Computed values

crystal & space group & case & theory & remark & result \\
\hline
MoC & P-6m2 & dissolved W, rich limits set by the pure elements or spontaneous vacancies, ignoring other compounds & RPBE on r2SCAN geometries & the same calculation in r2SCAN missed its lab check & Mo-rich equilibrium activation enthalpy of diffusion via V_Mo, with its most stable site as the zero of energy 8.88 eV; activation energy for Mo-vacancy-mediated diffusion at equilibrium under C-rich conditions, referenced to the most stable site 8.51 eV \\
transition-state structure for H diffusing into PtSi(011) (Si termination) & - & axes b < a < c, the most weakly bound atom of an adsorbed layer of 10.1 H atoms/nm² (8 per cell), with the others left on the surface, between its most stable site on the surface and that up to 2.37 Å deep & rev-vdW-DF2 & - & H height above the topmost atoms of the clean surface -1.72 Å; r(H–nearest Pt) 1.70 Å; nearest-neighbor H–H distance between this atom and the rest of the layer 3.54 Å; q$_{Bader}$(H) -0.01 e \\
bare NiAl(110) & - & ordered monolayer of the sulfonic acid C6H6O3S (R-SO3H → RSO3* + ½ H2, R = phenyl), 3.46 molecules per nm², 2 per cell & r2SCAN+rVV10 on rev-vdW-DF2 geometries & not checked against measurements & SAM formation energy per molecule vs the unfunctionalized surface and gas-phase precursor (negative if exothermic) -2.07 eV; φ (uncoated substrate) 4.88 eV \\
V_O near the Al$_2$O$_3$/Ge(001) interface & - & 6.0 Å into the amorphous Al2O3 from interface 1, the upper (001) face of Ge against Al2O3, at a site bonded to 3 Al & TASK & one site in one model; one charge is only metastable; includes a wider rearrangement of the stack; not converged with the cell's size; a lower structure may be missing; the same calculation in HSE06 missed its lab check & E(+2/+1) − E$_V$, with E$_V$ of Ge 3.67 eV; E(+2/0) − E$_V$, with E$_V$ of Ge 2.49 eV \\